Simulation summary

AgCd2AlSe4 (I-42m) was studied in G0W0 with spin-orbit coupling, where its calculated band-gap energy equals 2.01 eV.

ScHfGaGe3 (Amm2) was studied in the bands' velocities (r2SCAN, with PBEsol's spin-orbit correction), where its Drude plasma frequency from r2SCAN, SOC-corrected where applicable equals 5.10 eV.

Within r2SCANh, MgHgCd2S4 (I-42m) is found to have a formation energy from the elements of -0.90 eV atom⁻¹.

Within r2SCAN, Ag6ZnIn2 (P42/mnm) is found to have a volume of 18.0 Å³ per atom.

CsLiZnS2 (I-4m2) was studied in HSE06, where its formation energy from the elements equals -1.27 eV atom⁻¹.

Within r2SCAN, from the Fermi surface, Hf3Sb (I-4) is found to have a directionally averaged Drude plasma energy of 1.45 eV.

Y2Re3Ru (P63/mmc) was studied in r2SCAN, where its volume equals 18.3 Å³ per atom.

Bi2Sn3Te6 (R-3m) was studied in r2SCAN+rVV10, where its formation energy from the elements equals -0.28 eV atom⁻¹.